Computed values

Compound, Space group, System, Theory, Remark, Result
GeHfMn, No. 189, "(10-10) face, slab thickness = 22.6 Å", PBEsol, -, computed VBM–CBM gap 0.0 eV
Br2PRbTi, No. 187, -, PET-OMat-S (machine-learned potential), -, lowest zone-center optical phonon frequency (negative if imaginary) 65.77 cm-1
WC-type NNb, -, "(11-20) face, slab thickness = 7.4 Å", RPBE, doubtful: it includes the strain energy of another functional's geometry, surface energy 2.6 J m-2
ordered Zn0.75Cd0.25Te, No. 215, -, PET-MAD-S 1.6 (machine-learned potential), -, E_form -0.6 eV/atom
TiCoSi, Pnma, -, PBE, -, N(E) within ~0.4 eV of E_F 0.774 states/eV per atom
CuAl3, R-3m, "(11-20) surface, 5.7 Å film", PBE, -, N(E) within ~0.2 eV of E_F 0.415 states/eV per atom
AlHfNbO8Zr, No. 82, -, PBE, doubtful, hole eff. mass (directional harmonic avg.) 2.146 m_e
Fe3C2, I4/mmm, "(110) surface, 8.0 Å film", PBEsol, -, N(E) within ~0.2 eV of E_F 0.716 states/eV per atom; spin polarization P close to the Fermi level -49.25 %; largest local magnetic moment (spin contribution) 2.176 Bohr magnetons
ordered Sn0.125Si0.375Ge0.5, No. 160, "neutral Sn monovacancy (V_Sn), supercell of 32 atoms", revPBE, doubtful, N(E) within ~0.4 eV of E_F 0.201 states/eV per atom
NbSe4W, -, "Bi incorporated on the Nb sublattice (Bi_Nb) in a sheet, 16.7% Bi doping", GFN1-xTB (tight binding), -, N(E) within ~0.4 eV of E_F 0.678 states/eV per atom
ordered Ba3Sn0.5Si0.5O5, No. 121, -, r2SCAN, doubtful: the cell and its end members may not have kept one structure, excess enthalpy over a mechanical mixture of I4/mcm Ba3SiO5 and I4/mcm Ba3SnO5 19.71 meV per atom
Sn3GeSi8, Cm, -, MACE-MPA-0 (machine-learned potential), -, E_form 0.1 eV/atom
LaSeBr, Pnma, -, PBE, -, cell parameter a 7.831 angstrom; lattice parameter b 4.519 angstrom; unit cell dimension c 9.542 angstrom; density 5.858 g/cm³; average distance from each atom to its closest neighbor 3.045 angstrom; shortest interatomic distance d_min 3.043 angstrom
2H-S2W, No. 194, "neutral O interstitial (O_i), sulfur-rich, 24 atoms/cell", r2SCAN, doubtful: it includes the strain energy of another functional's geometry, energy of formation 0.1 eV
NbWCr2N2, P4/nmm, -, PBE, -, lowest zone-center optical phonon frequency (negative if imaginary) 43.73 cm-1
C2MoSi, No. 186, "neutral Si monovacancy (V_Si), supercell of 32 atoms", PBE, -, N(E) within ~0.4 eV of E_F 0.399 states/eV per atom